Computed values

Rh<sub>3</sub>NaFr<sub>2</sub>F<sub>12</sub> in R-3m / r2SCAN / electrons per atom (filled shells, Rh 4d): 7.0 / band centre from the valence band top (filled shells, Rh 4d): -2.09 eV / electrons per atom (filled shells, F 2p): 5.6 / band centre from the valence band top (filled shells, F 2p): -4.36 eV
InZn<sub>5</sub>Ca<sub>12</sub> in Immm / r2SCAN / plasma frequency: 2.31 eV / rms Fermi velocity: 3.13 ×10⁵ m/s / resistivity times mean free path: 31.4 ×10⁻¹⁶ Ω m² / lowest plasma frequency: 1.97 eV / highest plasma frequency: 2.52 eV / resistivity times mean free path along best axis: 26.6 ×10⁻¹⁶ Ω m²
magnesium selenate in I-4 / r2SCAN / calculated band gap: 5.02 eV
SnAgAsSe<sub>3</sub> in P2<sub>1</sub>/m / r2SCAN+rVV10 / formation energy: -0.18 eV per atom